OFR2 gives RuCoTa (Imma, No. 74) (remark: doubtful: it includes the strain energy of another functional's geometry) a formation energy referenced to the Fd-3m phases of TaCo2 and TaRu2 of -8.358 meV per atom.